{"formula": "elementary step AlH2(N(CH3)2)* → AlH2* + N(CH3)2* over the Al/Ru-terminated RuAl(110) slab", "xc": "harmonic transition-state theory on RPBE//rev-vdW-DF2", "log10 of the forward rate constant in s⁻¹ (200 °C)": -5.8, "log10 of the forward rate constant in s⁻¹ (300 °C)": -2.8, "log10 of the forward rate constant in s⁻¹ (400 °C)": -0.8, "log10 of the backward rate constant in s⁻¹ (300 °C, per site at unit coverages)": 10.6, "log10 of the reaction probability per collision from the gas (300 °C)": 0.0}
{"formula": "cubic gallium arsenide", "case": "chromium at the gallium position, charge q = 0, 2S = 3, n_def = 1×10²⁰ cm⁻³", "xc": "HSE06 (partly with r2SCAN force constants) + T-matrix and Boltzmann transport", "remark": "the same calculation in r2SCAN missed its lab check; leaves out scattering by the defect's spin or reorientation; rough, as its electronic state depends on the k-points; rough, as an atom is too loosely held to be harmonic", "mean phonon-defect scattering rate from the mass change alone (0.5 THz) [ns⁻¹]": 0.00067, "mean phonon-defect scattering rate from the mass change alone (1 THz) [ns⁻¹]": 0.013, "mean phonon-defect scattering rate from the mass change alone (1.5 THz) [ns⁻¹]": 0.091, "mean phonon-defect scattering rate from the mass change alone (2 THz) [ns⁻¹]": 0.66, "mean phonon-defect scattering rate from the mass change alone (3 THz) [ns⁻¹]": 3.6, "mean phonon-defect scattering rate from the mass change alone (4 THz) [ns⁻¹]": 0.54}